First-principles data

monoclinic Au4Ba5 (#14) by r2SCAN -> theoretical E_gap with SO coupling 0.00 eV
orthorhombic Bi3Au2Ca3 (#63) by r²SCAN+rVV10 -> theoretical E_gap with SO coupling 0.00 eV
Au3SiBi (Pmn21) by HSE06 -> theoretical E_gap with SO coupling 0.00 eV
orthorhombic Ga2ZnPt2PdZr3 (#38) by r2SCAN -> theoretical E_gap with SO coupling 0.00 eV
tetragonal Hg4Na2K (#139) by r2SCAN -> theoretical E_gap with SO coupling 0.00 eV
orthorhombic W2Nb2Ta (#63) by r2SCAN -> theoretical E_gap with SO coupling 0.00 eV
monoclinic InBiS2 (#12) by HSE06 -> theoretical E_gap with SO coupling 0.00 eV
La2Y3Pt2 (C2/m) by r2SCAN -> theoretical E_gap with SO coupling 0.00 eV
orthorhombic Sn4IrRuCa2 (#38) by r2SCAN -> theoretical E_gap with SO coupling 0.00 eV
rhombohedral Fe8Hf3Mg (#160) by r2SCAN -> theoretical E_gap with SO coupling 0.00 eV
hexagonal Sn4Mn6ScGe2 (#191) by r2SCAN -> theoretical E_gap with SO coupling 0.00 eV
SrPd7Sb2P2 (C2/m) by r2SCAN -> theoretical E_gap with SO coupling 0.00 eV
monoclinic Zn3Au5Ca4 (#6) by r2SCAN -> theoretical E_gap with SO coupling 0.00 eV
CaPdPb (Pnma) by r2SCAN -> theoretical E_gap with SO coupling 0.00 eV
cubic RhCoHfSc (#216) by r2SCAN -> theoretical E_gap with SO coupling 0.00 eV
tetragonal SnAu4Ba2Sb3 (#115) by r²SCAN+rVV10 -> theoretical E_gap with SO coupling 0.00 eV
hexagonal Mn3SbO8 (#186) by r²SCAN+U -> theoretical E_gap with SO coupling 0.00 eV
tetragonal InRh4Sr2Sb3 (#115) by r2SCAN -> theoretical E_gap with SO coupling 0.00 eV
Sr3Pd2Au2Sn4 (Immm) by r2SCAN -> theoretical E_gap with SO coupling 0.00 eV
trigonal La3SbSe2 (#164) by r²SCAN+rVV10 -> theoretical E_gap with SO coupling 0.00 eV
Sr2Au2Sn3 (Cmcm) by r2SCAN -> theoretical E_gap with SO coupling 0.00 eV
monoclinic PaAgCsTe4 (#11) by HSE06 -> theoretical E_gap with SO coupling 0.00 eV